DFT results

- In-Zn-O in the amorphous phase (In:Zn at. ratio 1:2), H atom (of a hydroxyl; nearest O at 0.968 and 2.46 Å; its O has In at 2.10 Å (which has 6 O), Zn at 2.11 Å (4 O), Zn at 2.43 Å (5 O)) at interstitial H (charge +1; as a hydroxyl; nearest metals Zn at 2.5 Å, In at 2.6 Å, Zn at 2.6 Å, Zn at 2.6 Å and In at 3.0 Å): LAK on r2SCAN geometries (remark: such values missed their lab check, which had only other elements; a learned potential made the glass; includes a lasting rearrangement of the glass) ²H QCC (C_Q) 0.299 MHz, electric-field-gradient (EFG) asymmetry η 0.04
- In-Ga-O in the amorphous phase (In:Ga at. ratio 2:1), H atom (neighbours In at 1.79 Å (which has 5 O), In at 1.84 Å (5 O); nearest O at 2.24 and 2.60 Å) at an O vacancy holding one H (charge -1; as H on metal; the missing O was bonded to 2 In and 1 Ga; nearest metals Ga at 1.6 Å, In at 1.9 Å, In at 2.4 Å, In at 3.1 Å and Ga at 3.1 Å): LAK on r2SCAN geometries (remark: such values missed their lab check, which had only other elements; a learned potential made the glass; metals trap two of the electrons, and in HSE06 such forms are almost never as stable as charge +1) ²H QCC (C_Q) 0.068 MHz, electric-field-gradient (EFG) asymmetry η 0.34
- Ga-Zn-O in the amorphous phase (Ga:Zn at. ratio 5:1), H atom (neighbours Ga at 1.58 Å (which has 3 O), Zn at 1.85 Å (4 O); nearest O at 2.45 and 2.61 Å) at interstitial H (charge -1; as H on metal; nearest metals Ga at 1.6 Å, Zn at 1.9 Å, Ga at 3.0 Å, Ga at 3.2 Å and Ga at 3.2 Å): LAK on r2SCAN geometries (remark: such values missed their lab check, which had only other elements; a learned potential made the glass; usually not the lowest form at this charge) ²H QCC (C_Q) 0.086 MHz, electric-field-gradient (EFG) asymmetry η 0.15
- In-Zn-O in the amorphous phase (In:Zn at. ratio 1:5), H atom (of a hydroxyl; nearest O at 0.982 and 1.91 Å; its O has Zn at 2.07 Å (which has 4 O), Zn at 2.10 Å (4 O), In at 2.20 Å (5 O)) at interstitial H (charge -1; as a hydroxyl; nearest metals Zn at 2.3 Å, Zn at 2.3 Å, Zn at 2.6 Å, In at 2.6 Å and In at 2.6 Å): r²SCAN (remark: such values missed their lab check, which had only other elements; a learned potential made the glass; metals trap two of the electrons, and in HSE06 such forms are almost never as stable as charge +1) ²H QCC (C_Q) 0.244 MHz, electric-field-gradient (EFG) asymmetry η 0.03
- amorphous In-Zn oxide (In:Zn = 5:1), H atom (of a hydroxyl; nearest O at 0.988 and 2.61 Å; its O has Zn at 2.02 Å (which has 4 O), In at 2.19 Å (5 O), In at 2.35 Å (6 O); H at 1.46 Å) at two interstitial H from a split H2 (charge 0; as one H on metal and a hydroxyl; the metals nearest to either H are In at 1.8 Å, Zn at 2.3 Å, In at 2.6 Å, In at 2.8 Å and In at 3.2 Å): HSE06 on r2SCAN geometries (remark: such values missed their lab check, which had only other elements; a learned potential made the glass) ²H QCC (C_Q) 0.231 MHz, electric-field-gradient (EFG) asymmetry η 0.03
- amorphous In-Ga-Zn-O (In:Ga:Zn = 1:1:4), H atom (neighbours In at 1.85 Å (which has 5 O), Zn at 1.87 Å (3 O); nearest O at 2.56 and 2.57 Å) at an O vacancy holding one H (charge -1; as H on metal; the missing O was bonded to 1 In and 2 Zn; nearest metals Zn at 1.6 Å, Zn at 1.8 Å, In at 1.8 Å, Zn at 2.8 Å and In at 2.9 Å): HSE06 on r2SCAN geometries (remark: such values missed their lab check, which had only other elements; a learned potential made the glass; metals trap two of the electrons, and in HSE06 such forms are almost never as stable as charge +1) ²H QCC (C_Q) 0.037 MHz, electric-field-gradient (EFG) asymmetry η 0.67
- amorphous In-Ga-Zn-O (In:Ga:Zn = 5:1:3), H atom (of a hydroxyl; nearest O at 0.994 and 1.68 Å; its O has Ga at 1.97 Å (which has 4 O), In at 2.16 Å (5 O), Zn at 2.35 Å (5 O)) at interstitial H (charge +1; as a hydroxyl; nearest metals Ga at 2.3 Å, In at 2.5 Å, Ga at 2.8 Å, In at 2.9 Å and Zn at 3.0 Å): HSE06 on r2SCAN geometries (remark: such values missed their lab check, which had only other elements; a learned potential made the glass; includes a lasting rearrangement of the glass) ²H QCC (C_Q) 0.211 MHz, electric-field-gradient (EFG) asymmetry η 0.11
- amorphous Ga-Zn oxide (Ga:Zn = 2:1), H atom (of a hydroxyl; nearest O at 0.969 and 2.46 Å; its O has Ga at 1.87 Å (which has 4 O), Ga at 1.96 Å (3 O)) at an O vacancy holding two H (charge +2; as one H on metal and a hydroxyl; the missing O was bonded to 2 Ga and 1 Zn; nearest metals Ga at 1.8 Å, Ga at 1.9 Å, Zn at 3.2 Å, Ga at 3.4 Å and Ga at 3.5 Å): HSE06 on r2SCAN geometries (remark: such values missed their lab check, which had only other elements; a learned potential made the glass) ²H QCC (C_Q) 0.289 MHz, electric-field-gradient (EFG) asymmetry η 0.07
- amorphous In-Ga-Zn-O (In:Ga:Zn = 1:3:2), H atom (of a hydroxyl; nearest O at 0.973 and 2.22 Å; its O has Ga at 1.98 Å (which has 3 O), Ga at 2.14 Å (5 O), In at 2.26 Å (5 O)) at interstitial H (charge -1; as a hydroxyl; nearest metals Ga at 2.4 Å, Ga at 2.7 Å, Ga at 2.7 Å, Zn at 2.7 Å and Zn at 2.7 Å): LAK on r2SCAN geometries (remark: such values missed their lab check, which had only other elements; a learned potential made the glass; metals trap two of the electrons, and in HSE06 such forms are almost never as stable as charge +1; includes a lasting rearrangement of the glass) ²H QCC (C_Q) 0.274 MHz, electric-field-gradient (EFG) asymmetry η 0.03
- In-Zn-O in the amorphous phase (In:Zn at. ratio 2:1), H atom (neighbours Zn at 1.59 Å (which has 4 O), Zn at 2.25 Å (5 O); nearest O at 2.67 and 2.73 Å) at interstitial H (charge -1; as H on metal; nearest metals Zn at 1.6 Å, Zn at 2.2 Å, Zn at 2.7 Å, In at 2.8 Å and Zn at 3.0 Å): LAK on r2SCAN geometries (remark: such values missed their lab check, which had only other elements; a learned potential made the glass; usually not the lowest form at this charge; includes a lasting rearrangement of the glass) ²H QCC (C_Q) 0.063 MHz, electric-field-gradient (EFG) asymmetry η 0.06
- amorphous In-Ga-Zn-O (In:Ga:Zn = 2:1:3), H atom (neighbours Zn at 1.67 Å (which has 3 O), Ga at 1.81 Å (4 O); nearest O at 2.37 and 2.53 Å) at interstitial H (charge -1; as H on metal; nearest metals Zn at 1.7 Å, Ga at 1.8 Å, In at 2.6 Å, Ga at 3.0 Å and Zn at 3.0 Å): HSE06 on r2SCAN geometries (remark: such values missed their lab check, which had only other elements; a learned potential made the glass; usually not the lowest form at this charge) ²H QCC (C_Q) 0.074 MHz, electric-field-gradient (EFG) asymmetry η 0.05
- Ga-Zn-O in the amorphous phase (Ga:Zn at. ratio 1:1), H atom (of a hydroxyl; nearest O at 0.974 and 2.05 Å; its O has Zn at 1.96 Å (which has 4 O), Ga at 2.11 Å (5 O), Zn at 2.27 Å (5 O)) at interstitial H (charge -1; as a hydroxyl; nearest metals Zn at 2.4 Å, Zn at 2.5 Å, Ga at 2.6 Å, Ga at 2.8 Å and Zn at 3.0 Å): HSE06 on r2SCAN geometries (remark: such values missed their lab check, which had only other elements; a learned potential made the glass; metals trap two of the electrons; includes a lasting rearrangement of the glass) ²H QCC (C_Q) 0.271 MHz, electric-field-gradient (EFG) asymmetry η 0.03
- amorphous In-Ga-Zn oxide (In:Ga:Zn = 1:2:1), H atom (neighbours Ga at 1.54 Å (which has 3 O); nearest O at 2.57 and 2.80 Å) at an O vacancy holding one H (charge +1; as H on metal; the missing O was bonded to 1 In and 2 Ga; nearest metals Ga at 1.7 Å, In at 2.7 Å, Ga at 2.9 Å, Ga at 3.0 Å and Zn at 3.1 Å): r²SCAN (remark: such values missed their lab check, which had only other elements; a learned potential made the glass) ²H QCC (C_Q) 0.083 MHz, electric-field-gradient (EFG) asymmetry η 0.03